Simulation summary

- ZnGa2SnN4 (I-4, no. 82): MACE-MPA-0+D3(BJ) (machine-learned potential) Voigt–Reuss–Hill shear modulus 79.61 GPa, Young's modulus (Voigt–Reuss–Hill average) 204.0 GPa, elastic tensor component C11 213.9 GPa, elastic tensor component C12 128.0 GPa, elastic tensor component C13 126.7 GPa, elastic tensor component C33 209.3 GPa